DFT results

## rhombohedral CoRh (space group R-3m)
r2SCAN meta-GGA results
remark: doubtful: it includes the strain energy of another functional's geometry
formation energy: 0.03 eV per atom

## Pd4SiGe (space group P-6m2)
DFT (PBE) results
remark: doubtful: it includes the strain energy of another functional's geometry
formation energy: -0.36 eV per atom

## trigonal RePtS₃Se (space group P3m1)
PBE+D3(BJ) results
formation energy: -0.12 eV per atom

## hexagonal NiMg₂ (space group P6₂22)
PET-OMat-S (machine-learned potential) results
formation energy: -0.17 eV per atom
experimental value: formation enthalpy = -51.9 kJ/mol

## monoclinic Al₄InSb₅ (space group Cm)
DFT (PBEsol) results
formation energy: -0.11 eV per atom

## tetragonal Al₂ScYO₆ (space group I-42m)
DFT (PBEsol) results
formation energy: -3.28 eV per atom

## orthorhombic Sb₄S₃Te₃ (space group Immm)
DFT-LDA results
formation energy: 0.00 eV per atom

## tetragonal ZrHfSr₂O₆ (space group P4/mmm)
r2SCAN meta-GGA results
formation energy: -3.58 eV per atom

## hexagonal GaAlBa (space group P-6m2)
DFT (PBEsol) results
formation energy: -0.35 eV per atom

## GeO2 (space group I41/amd)
LAK results
remark: doubtful: it includes the strain energy of another functional's geometry
formation energy: -1.79 eV per atom
experimental value: GeO2 (phase not stated): formation enthalpy = -538 kJ/mol (298 K)

## rhombohedral Al₂GaScO₆ (space group R3), R3 site ordering, fraction of unlike pairs = 38%
DFT (PBE) results
remark: doubtful: it includes the strain energy of another functional's geometry
formation energy: -2.76 eV per atom

## TiMo5N6 (space group C2/m)
DFT (PBE) results
formation energy: -0.66 eV per atom

## tetragonal Al₂MnReGe₂ (space group P-4m2)
PET-OMat-S (machine-learned potential) results
formation energy: -0.12 eV per atom

## hexagonal Al₂YB₃N₆ (space group P-6m2)
rVV10 results
formation energy: 0.27 eV per atom

## trigonal AlYIn₂N₄ (space group P3m1)
SevenNet-0 (machine-learned potential) results
formation energy: -0.58 eV per atom

## rhombohedral Zr₄HfN₅ (space group R-3m)
DFT (PBE) results
formation energy: -1.76 eV per atom